Computed values

Task: estimate the transition-state theory on HSE06-D3(BJ)//r²SCAN+rVV10 result for the reaction O-H* + Ru(tmm)(CO)3 → O-Ru(CO)3(tmm·H)* (Ru(tmm)(CO)3 = tricarbonyl(trimethylenemethane)ruthenium) at a full inhibitor layer of (dimethylamino)trimethylsilane (bound by SiMe3(NMe2) + H* → SiC3H9* + C2H7N; 2.8 per nm²), less one molecule per cell, on amorphous SiO2 with 4.1 OH per nm² (1.45 nm² cell, gas at 10 Pa) (remark: not checked against measurements; one patch of a glass that a learned potential made; the product can fall back, so it assumes a further step that takes 1 s; the slab has a lower form; with estimated vibrations).
Answer: log10(net TOF / s⁻¹) at 150 °C, without competing reactions -15.5, log10(net TOF / s⁻¹) at 250 °C, without competing reactions -14.8 and log10(net TOF / s⁻¹) at 350 °C, without competing reactions -14.8